crystal, symmetry, case, functional, remark, result
Mg2Zn2S3Se, Pm, "P substituting for S (site 1 of 3), 1 in 12", r2SCAN, -, net μ_spin per cell 1 μB; highest spin moment of any atom 0.373 μB
Cu, Fm-3m, "Mo substituting for Cu, 1 in 27", LDA, doubtful, net μ_spin per cell 0.003 μB
tetragonal CsRb2OsO4, I-4m2, "Rh_Os, on 1 of 4 sublattice sites", HSE06, -, net μ_spin per cell 5 μB; highest spin moment of any atom 1.525 μB
tetragonal Ni3GeS4, I-42m, "Cr_Ni (site 1 of 2), on 1 of 12 sublattice sites", PBEsol, doubtful, net μ_spin per cell 1.895 μB
NaO, P63/mmc, "neutral Na vacancy (site 2 of 2), 32-atom cell", MS-B86bl, -, net μ_spin per cell 1 μB; highest spin moment of any atom 0.139 μB
rhombohedral CaSc4NiO8, R3m, "N_O (next to 1 Ni and 3 Sc), on 1 of 16 sublattice sites", vdW-DF-cx, -, net μ_spin per cell 3 μB; highest spin moment of any atom 1.504 μB
alpha-PbO, P4/nmm, "Mo substituting for Pb, 1 in 16", r2SCAN, -, net μ_spin per cell 2 μB; highest spin moment of any atom 1.149 μB
rhombohedral RbRuCl6, R-3m, "O_Cl, on 1 of 24 sublattice sites", PBEsol, -, net μ_spin per cell 3 μB; highest spin moment of any atom 1.617 μB
cubic Ba2OsInO6, Fm-3m, "Ba_In (q = 0), calculated in a cell of 40 atoms", AM05, "not the ground state; doubtful: the moment doesn't fit the electron count, so bands are partly filled on this k-mesh", net μ_spin per cell 10.67 μB; highest spin moment of any atom 1.760 μB
cubic RbK2Bi, Fm-3m, "V_Rb (q = 0), calculated in a cell of 32 atoms", LDA, doubtful, net μ_spin per cell 0.007 μB; highest spin moment of any atom 0.001 μB
tetragonal yttrium niobate, I4_1/a, "Te_Nb, on 1 of 10 sublattice sites", r²SCAN+rVV10, -, net μ_spin per cell 1 μB; highest spin moment of any atom 0.166 μB
monoclinic CdAt3, C2, "Te_At (site 1 of 4), on 1 of 24 sublattice sites", LDA, -, net μ_spin per cell 1 μB; highest spin moment of any atom 0.725 μB
M'-lutetium tantalate, -, "Mo_Lu, on 1 of 4 sublattice sites", mBEEF, -, net μ_spin per cell 3 μB; highest spin moment of any atom 2.498 μB
monoclinic hafnium trisulfide, P2_1/m, "Bi_S (site 3 of 3), on 1 of 24 sublattice sites", r²SCAN+D3(BJ)-ATM, -, net μ_spin per cell 1 μB; highest spin moment of any atom 0.287 μB
orthorhombic La2HfO5, Cmcm, "H_i (q = 0), calculated in a cell of 48 atoms", r2SCAN, -, net μ_spin per cell 1 μB; highest spin moment of any atom 0.043 μB
hexagonal MnCoGe, P6_3/mmc, "Bi_Co, on 1 of 12 sublattice sites", PBEsol, doubtful, net μ_spin per cell 38.23 μB
trigonal RbNaTeBr6, P312, "Rb_i (q = 0), calculated in a cell of 27 atoms", WC, -, net μ_spin per cell 1 μB; highest spin moment of any atom 0.102 μB
t-hafnium oxide, -, "W_Hf, 6.25% W doping", r²SCAN+rVV10, -, net μ_spin per cell 2 μB; highest spin moment of any atom 1.117 μB
high-pressure δ-vanadium pentoxide, -, "Ni_V, on 1 of 8 sublattice sites", r2SCAN, doubtful: the cell isn't fully relaxed, net μ_spin per cell 1 μB; highest spin moment of any atom 0.802 μB
breyite (calcium metasilicate), -, "Bi_Ca (site 1 of 3), on 1 of 6 sublattice sites", r2SCAN, -, net μ_spin per cell 1 μB; highest spin moment of any atom 0.243 μB
In3Ga2AlN6, P2, "C substituting for N (next to 2 Ga and 2 In), 1 in 12", PBEsol, doubtful: it relaxed to a cell whose proportions differ from the given one's by over 8%, net μ_spin per cell 0.407 μB; highest spin moment of any atom 0.139 μB
reidite (ZrSiO4), I41/a, "Cu substituting for Si, 1 in 4", PBEsol+SOC, -, net μ_spin per cell 0.999 μB; highest spin moment of any atom 0.309 μB; highest atom-resolved orbital moment m_L in absolute value 0.024 μB
Ti3RuCu2, P4/mmm, "neutral Ti vacancy (next to 4 Cu and 4 Ru), 24-atom cell", HSE06, doubtful, net μ_spin per cell 7.195 μB
trigonal ordered In0.375Ga0.125Al0.5N, P3m1, "V_N (q = 0) (site 4 of 8), calculated in a cell of 48 atoms", PBEsol, -, net μ_spin per cell 0.994 μB; highest spin moment of any atom 0.058 μB
chalcopyrite copper indium telluride, -, "Cr_In, on 1 of 8 sublattice sites", vdW-DF-cx, -, net μ_spin per cell 3.028 μB; highest spin moment of any atom 3.606 μB
monoclinic MgZn2S2Se, Cm, "As_S (next to 1 Mg and 3 Zn), on 1 of 12 sublattice sites", r2SCAN, -, net μ_spin per cell 1 μB; highest spin moment of any atom 0.328 μB
trigonal strontium zinc oxide, P3_121, "V_Sr (q = 0), calculated in a cell of 36 atoms", r²SCAN+D3(BJ)-ATM, -, net μ_spin per cell 1.999 μB; highest spin moment of any atom 0.171 μB
trigonal TlMnAlF6, P312, "Tl_i (q = 0), calculated in a cell of 27 atoms", LDA, -, net μ_spin per cell 14 μB; highest spin moment of any atom 4.838 μB
HgZn3S3Te, R3m, "neutral Zn vacancy (site 2 of 3), 32-atom cell", PBEsol, doubtful, net μ_spin per cell 0.208 μB; highest spin moment of any atom 0.026 μB
half-Heusler TiPtGe, F-43m, "Cr_Ti, 25% Cr doping", SOGGA11, -, net μ_spin per cell 2 μB; highest spin moment of any atom 2.590 μB
hexagonal ZrMn6GaSn5, P-6m2, "V_Sn (q = 0) (site 1 of 4), calculated in a cell of 39 atoms", BEEF-vdW, doubtful, net μ_spin per cell 45.36 μB
rhombohedral LiLa2FeO6, R-3, "O_i (q = 0), calculated in a cell of 40 atoms", r2SCAN, not the ground state, net μ_spin per cell 12 μB; highest spin moment of any atom 2.447 μB